Within DFT-r2SCAN, near-interfacial V_O defect with one S atom added, a-SiO2 on a-InGaZnO4 (1.3 Å into the amorphous InGaZnO4 from interface 1) (remark: one site in one model; a metastable level in HSE06; the glass itself may hold the carrier; includes a wider rearrangement of the stack; an unsure charge correction; the same calculation in HSE06 missed its lab check) is found to have an ε(+4/+3) − E_VBM, a-InGaZnO4 of 1.30 eV.
Within DFT-r2SCAN, nitrogen on the oxygen site with added fluorine near the interface of a-Al2O3 on a-InGaZnO4 (0.2 Å into the amorphous InGaZnO4 from interface 1) (remark: one site in one model; a metastable level in HSE06; the glass itself may hold the carrier; its depth differs with its charge; the same calculation in HSE06 missed its lab check) is found to have an ε(+1/0) − E_VBM, a-InGaZnO4 of 1.12 eV and an ε(0/-1) − E_VBM, a-InGaZnO4 of 1.19 eV.